Crystal; Symmetry; Method; Result
Th₂Na₃KTe₆; C2/m, monoclinic; r2SCAN+rVV10; "nearest-neighbour bond length d(Th–Te) 2.98 Å; nearest-neighbour bond length d(Na–Te) 3.15 Å; nearest-neighbour bond length d(K–Te) 3.39 Å"
Hf₅P₂Te₄; R-3m, rhombohedral; r2SCAN+rVV10; "nearest-neighbour bond length d(Hf–P) 2.56 Å; nearest-neighbour bond length d(Hf–Te) 2.87 Å"
FeSrN₂; P-1, triclinic; r2SCAN meta-GGA; "nearest-neighbour bond length d(Fe–N) 1.74 Å; nearest-neighbour bond length d(Sr–N) 2.51 Å"
Fr₅ClF₄; C2/m, monoclinic; r2SCAN+rVV10; "nearest-neighbour bond length d(Fr–F) 3.00 Å; nearest-neighbour bond length d(Fr–Cl) 3.36 Å"
BaRb₄Si₃O₉; Ama2, orthorhombic; r2SCAN meta-GGA; "nearest-neighbour bond length d(Si–O) 1.60 Å; nearest-neighbour bond length d(Ba–O) 2.59 Å; nearest-neighbour bond length d(Rb–O) 2.75 Å"
Rb2TaNbO6; Fm-3m; r2SCAN meta-GGA; "nearest-neighbour bond length d(Nb–O) 2.02 Å; nearest-neighbour bond length d(Ta–O) 2.02 Å; nearest-neighbour bond length d(Rb–O) 2.85 Å"
AgNaRbSb; P2₁/m, monoclinic; r2SCAN+rVV10; "nearest-neighbour bond length d(Ag–Sb) 2.69 Å; nearest-neighbour bond length d(Na–Sb) 3.25 Å; nearest-neighbour bond length d(Rb–Ag) 3.47 Å"
AgPdScY; F-43m, cubic; r2SCAN meta-GGA; "nearest-neighbour bond length d(Sc–Pd) 3.00 Å; nearest-neighbour bond length d(Y–Ag) 3.00 Å"
IrCoBaP₂; I-4m2, tetragonal; r2SCAN meta-GGA; "nearest-neighbour bond length d(Co–P) 2.29 Å; nearest-neighbour bond length d(Ir–P) 2.29 Å; nearest-neighbour bond length d(Ba–P) 3.34 Å"
AuKRb₂O₂; Pnnm, orthorhombic; r2SCAN+rVV10; "nearest-neighbour bond length d(Au–O) 2.01 Å; nearest-neighbour bond length d(Rb–O) 2.68 Å; nearest-neighbour bond length d(K–O) 2.81 Å"
PdMo₃N; Cmmm, orthorhombic; r2SCAN meta-GGA; "nearest-neighbour bond length d(Mo–N) 2.05 Å; first-neighbor distance r(Pd–Pd) 2.80 Å"
half-Heusler SnAuLu; -; r2SCAN meta-GGA; "nearest-neighbour bond length d(Au–Sn) 2.86 Å; nearest-neighbour bond length d(Lu–Au) 2.86 Å"
RhRb₄AsCl₁₂; P4/mmm, tetragonal; r2SCAN+rVV10; "nearest-neighbour bond length d(As–Cl) 2.31 Å; nearest-neighbour bond length d(Rh–Cl) 2.34 Å; nearest-neighbour bond length d(Rb–Cl) 3.36 Å"
Fr2YbAgBr6; Fm-3m; r2SCAN+rVV10; "nearest-neighbour bond length d(Yb–Br) 2.75 Å; nearest-neighbour bond length d(Ag–Br) 2.80 Å; nearest-neighbour bond length d(Fr–Br) 3.93 Å"
Zn₂Ni₃Mo; P4/mmm, tetragonal; r2SCAN meta-GGA; "nearest-neighbour bond length d(Ni–Zn) 2.49 Å; nearest-neighbour bond length d(Mo–Ni) 2.62 Å"
InSrAsO; P6₃mc, hexagonal; r2SCAN meta-GGA; "nearest-neighbour bond length d(In–O) 2.08 Å; nearest-neighbour bond length d(Sr–O) 2.50 Å; nearest-neighbour bond length d(In–As) 2.62 Å"
Mg₄ZnO₆H₂; P-3m1, trigonal; r2SCAN+rVV10; "nearest-neighbour bond length d(O–H) 0.96 Å; nearest-neighbour bond length d(Mg–O) 2.04 Å; nearest-neighbour bond length d(Zn–O) 2.14 Å"
Ga₂MnCu₃Se₆; Fdd2, orthorhombic; r2SCAN meta-GGA; "nearest-neighbour bond length d(Cu–Se) 2.39 Å; nearest-neighbour bond length d(Ga–Se) 2.41 Å; nearest-neighbour bond length d(Mn–Se) 2.49 Å"
GaAg₃Sc₄; P4/mmm, tetragonal; r2SCAN meta-GGA; "nearest-neighbour bond length d(Sc–Ga) 2.91 Å; nearest-neighbour bond length d(Sc–Ag) 2.94 Å"
Pb₂Lu; I4/mmm, tetragonal; r2SCAN meta-GGA; nearest-neighbour bond length d(Lu–Pb) 3.28 Å
MgSr₂Br₆; P2₁/c, monoclinic; r2SCAN+rVV10; "nearest-neighbour bond length d(Mg–Br) 2.62 Å; nearest-neighbour bond length d(Sr–Br) 3.05 Å"
InHf₂C; R3m, rhombohedral; r2SCAN meta-GGA; "nearest-neighbour bond length d(Hf–C) 2.25 Å; nearest-neighbour bond length d(Hf–In) 3.14 Å"
Sn₃Ru₂NiSc₃; P-62m, hexagonal; r2SCAN meta-GGA; "nearest-neighbour bond length d(Ni–Sn) 2.61 Å; nearest-neighbour bond length d(Ru–Sn) 2.76 Å; nearest-neighbour bond length d(Sc–Ru) 2.85 Å"
Ru₂CoHfB; P4/mmm, tetragonal; r2SCAN meta-GGA; "nearest-neighbour bond length d(Co–B) 1.92 Å; nearest-neighbour bond length d(Ru–B) 2.06 Å; nearest-neighbour bond length d(Hf–Ru) 2.82 Å"